Formula & Symmetry & System & Theory & Remark & Surface energy per unit area [J/m2] \\
\hline
K2Th2Se5 & Cmce & (100) surface & r²SCAN+rVV10 & - & 0.31 \\
FeVZr & Amm2 & (311) slab & r²SCAN & - & 2.32 \\
A15 Mo$_{3}$Ge & - & (221) slab & r²SCAN & - & 2.76 \\
CdSc$_{2}$Ge$_{2}$ & P4/mbm & (110) slab & r²SCAN & - & 1.22 \\
Al$_{2}$HgO$_{4}$ & Fd-3m & (100) slab & r²SCAN & may be polar & 1.31 \\
Fe3Co5 & Cmmm & (111) surface & r²SCAN & - & 2.77 \\
SnHf$_{3}$ & I4/mmm & (114) slab & r²SCAN & - & 1.82 \\
WZn$_{2}$O$_{4}$ & C2/c & (010) slab & r²SCAN+U & - & 0.29 \\
Ag2CdGeTe2Se2 & C2 & (110) surface & r²SCAN & - & 0.27 \\
In$_{2}$Ca$_{2}$O$_{5}$ & Pnma & (141) slab & r²SCAN & - & 1.26 \\
RuHg$_{7}$Cs$_{8}$H$_{8}$F$_{48}$ & P1 & (010) slab & r²SCAN & perhaps lowered by a distortion & 0.19 \\
Co$_{3}$Nb$_{2}$Ge & P6$_{3}$/mmc & (21-30) slab & r²SCAN & - & 2.49 \\
Ag2CuPTe4 & I-4 & (001) surface & r²SCAN+rVV10 & - & 0.46 \\
In$_{5}$La & Immm & (001) slab & r²SCAN & - & 0.56 \\
Mo$_{2}$TiB$_{2}$ & P4/mbm & (110) slab & r²SCAN & - & 3.42 \\
Mg$_{4}$EuLa & F-43m & (111) slab & r²SCAN+rVV10 & - & 0.90 \\